With PET-OMAD-S+D3(BJ) (machine-learned potential), we obtain for a two-dimensional structure of InSbSeTe2 in R3m (2 layers) a cleavage energy of 0.8 J/m2.

Calculations on Fe3Co2 in R-3m with PBEsol yield a density of states within about 0.2 eV of the Fermi level of 0.803 states/eV per atom, a spin polarisation near the Fermi level of -60.19 % and a largest spin moment on one atom of 2.595 μB.